Formula  Space group  System  Theory  Remark  Result
a-InGaZnO (In:Ga:Zn = 3:1:2)  -  Zn atom (bonded to 4 O at 1.89 to 2.09 Å), non-defective cell, melt-quench realization 1  r2SCAN with semicore states  such values missed their lab check; a learned potential made the glass  ⁶⁷Zn NMR quadrupolar coupling parameter C_Q 29.5 MHz
regular Si–O bond near the interface between amorphous SiO2 and amorphous HfO2 on top of it  -  1.3 Å into the amorphous SiO2 from interface 1, total charge 0, reaction: Si-O + H2O → Si-OH + H-O  r2SCAN+rVV10  one path at one site in one model; not checked against measurements  Ea (forward) 3.51 eV; Ea,rev 0.96 eV; energy of reaction (final minus initial state) 2.55 eV
a-InGaZnO (In:Ga:Zn = 10:1:1)  -  In atom (bonded to 5 O; 3.79 Å from the defect) at an O vacancy holding one H (charge -1; as H on metal; the missing O was bonded to 3 In; nearest metals In at 2.1 Å, In at 2.2 Å, In at 2.4 Å, Ga at 2.9 Å and In at 3.5 Å)  r2SCAN  not checked against measurements; a learned potential made the glass; it may ionize in a larger cell; metals trap two of the electrons, and in HSE06 such forms are almost never as stable as charge +1; includes a lasting rearrangement of the glass; without the cell's charged background, about 0.2 eV higher per unit of positive charge; with the core hole its sign may differ  initial-state chemical shift of the In 1s binding energy from its mean in the defect-free film -0.09 eV; In 1s binding energy shift in the initial-state approximation, relative to the same atom without the defect 0.03 eV
beta-silicon nitride  P63/m, #176  defect pair of C on the N site and Ge on the Si site, charge 0, spin 1/2, on the N site with 3 Si at a mean 1.73 Å, about Cs symmetry, nucleus: Ge with 3 N at 1.82 Å and 1 C at 1.86 Å, part of the defect, 1.86 Å from the atom with the most spin  PBEsol on HSE06 geometries  the isotropic part lacks core polarization  ⁷³Ge isotropic HF parameter a 18.4 MHz; anisotropic ⁷³Ge hyperfine coupling constant b (A∥ = a + 2b) -0.72 MHz